| Compound | Functional | d_min(adatom–Ir) at the saddle point of the lowest-energy hopping path [Å] | Height above the topmost atom of the clean surface at the saddle point of the lowest-barrier hop [Å] | q_Bader at the saddle point of the easiest hop [e] | abs(μ_spin) on the adatom (Hirshfeld, easiest-hop saddle) [Bohr magnetons] |
|---|---|---|---|---|---|
| single Mo adatom on the Ir(110) surface | DFT (PBEsol) | 2.37 | 1.17 | 0.79 | 0.00 |